Crystal	Case	Theory	Remark	Result
a-SiO2 (4.1 OH/nm²)	band of the Si-O stretch of OH bonded to Si (mixed with the motion of the slab's own bonds; the lower in wavenumber of 2 such; one mode per cell) at the reacting site before the step O-H* + SiHCl3 → O-SiHCl2* + HCl, 1.5 nm² supercell	rev-vdW-DF2	such values missed their lab check in r2SCAN+rVV10; one small patch, and a learned potential made the glass; less sure, as it couples to atoms that were held	ν̃_harm 897 1/cm
(2×1) reconstruction of clean Si(001)	band of the Si-H stretch of SiH3 bonded to Si (mixed with the symmetric Si-H stretch of SiH2 bonded to Ge and Si; 3 modes per cell) at the reacting site after the step Si2H6(g) → Si2H5* + H* (at neighbouring atoms of two dimers in one row (bare Si and bare Ge)), 2.4 nm² supercell	r2SCAN+rVV10	the product may have lower forms	harmonic band position averaged over modes with intensities as weights 2212 1/cm; band position with Morse anharmonic correction 2134 1/cm; harmonic wavenumber ν̃ of the deuterated analogue (D instead of H) 1593 1/cm